Calculated properties

According to r²SCAN with semicore states, a Ga atom (bonded to 4 O at 1.82 to 1.94 Å) in amorphous 1:2:1 indium-gallium-zinc oxide (defect-free quenched configuration #3) (remark: such values missed their lab check; a learned potential made the glass) has a ⁷¹Ga quadrupole coupling C_Q (eQV_zz/h) of 21.7 MHz.
According to r²SCAN+rVV10, an adatom of Ni on free-standing monolayer GaS (remark: the same atoms are lower as another defect; an unsure charge correction; such values missed their lab check) has a double acceptor level (1-/2-) above Ev of 3.25 eV, a double acceptor level (1-/2-) below Ec of -0.44 eV and a (-1/-2) charge transition level relative to the vacuum level of -3.24 eV.